Sc3AlO6 [R3] / GGA-PBE (remark: without LO-TO splitting) / highest Γ-point phonon frequency 645 cm⁻¹
WTe3O12 [Pmm2] / rev-vdW-DF2 (remark: doubtful) / density of states within about 0.4 eV of the Fermi energy 0.218 states/eV per atom
MnFePt6 [P4/mmm] / GGA-PBE / density of states within about 0.2 eV of the Fermi energy 0.835 states/eV per atom / spin polarisation of the electronic states near the Fermi level 2.70 % / maximum spin magnetic moment on a single atom 3.803 Bohr magnetons
tetragonal WO3 [P4/ncc], ε_biax = +2.4% in the (001) plane / MACE-MPA-0 (machine-learned potential) (remark: doubtful) / strain energy 17.67 meV/atom / half-trace of the in-plane stress tensor (compression negative) 9.413 GPa
rhombohedral AlGaO3 [R3c], ε_biax = +2.4% in the (0001) plane / r²SCAN / minimum optical phonon frequency ω_min at the Γ point (imaginary modes negative) 185.6 cm⁻¹ / average high-frequency dielectric constant 3.609 / n_avg (long-wavelength limit, mean over directions) 1.900 / birefringence (n_e − n_o) -0.050
rhombohedral Nd2OsFe6Ge4 [R-3m] / GGA-PBE / lattice parameter along the a axis 3.895 Å / lattice parameter c 53.36 Å
GaSbSe2Te, freestanding sheet, biaxially strained in plane by +1.5% / GGA-PBE / strain energy 3.123 meV/atom / mean normal membrane stress (tension positive) 1.243 N/m
monoclinic AsTaCl8 [P2] / HSE06@PBE / calculated band gap 3.39 eV
trigonal Cu2InAlO4 [P-3m1] / r²SCAN / Hill-averaged shear modulus G_H 52.22 GPa / Young's modulus (Voigt–Reuss–Hill average) 141.1 GPa / elastic stiffness constant C11 211.2 GPa / elastic stiffness constant C12 91.81 GPa / elastic stiffness constant C13 110.0 GPa
Ti3CN2 [P-3m1] / PET-OMAD-S (machine-learned potential) / formation energy -1.66 eV/atom
4H-ZnS / HSE / calculated direct band gap 3.512 eV [expt.: band gap 3.85 eV (4H)]
KBe2BO3F2 [R32], +0.8% uniaxial strain along [11-20] / mBJ / electron effective mass m* 0.68 m_e
Zn2HfSnO6 [R3], -0.8% biaxial strain in the (11-20) plane / GGA-PBEsol / electron effective mass m* 0.29 m_e
monoclinic CdMnPI [Cm], ε_biax = +1% in the (001) plane / GGA-PBEsol (remark: doubtful) / lattice parameter c 7.915 Å
Co3NiSi8 [Pm-3m], at 8 GPa / GFN1-xTB (tight binding) / cell volume per atom 13.2 Å³/atom
Pb3Ti2SnO9 [Cm], -3% uniaxial strain along [001], other dimensions held / MACE-MPA-0 (machine-learned potential) / strain energy 5.534 meV/atom / uniaxial stress (tension positive) -4.236 GPa
tetragonal Gd2AuSn4 [P-4m2], uniaxial strain ε = +1.2% along [100] / SevenNet-l3i5 (machine-learned potential) / strain energy 0.341 meV/atom / uniaxial stress (tension positive) 0.346 GPa
Ga5AlP6 [P3m1], +1% biaxial strain in the (0001) plane, other dimensions held / GGA-PBE / calculated direct band gap 1.227 eV
orthorhombic MnPC [Pmm2] / GGA-PBEsol / calculated band gap 0.00 eV
monoclinic AgH4AsO4 [P2/m] / PBE+D3(BJ) / electron effective mass m* 0.66 m_e
monoclinic SnGe2SiO8 [C2] / MACE-MPA-0 (machine-learned potential) / minimum optical phonon frequency ω_min at the Γ point (imaginary modes negative) 66.18 cm⁻¹
trigonal Ge2Al2O5 [P-3m1] / DFT-LDA (remark: doubtful: it includes the strain energy of another functional's geometry) / formation energy -2.05 eV/atom
tetragonal Al2PAs [P-4m2] / RPBE / calculated direct band gap 1.570 eV
GaAlN2 [R3m] / GW (G0W0@PBE) / calculated band gap 4.09 eV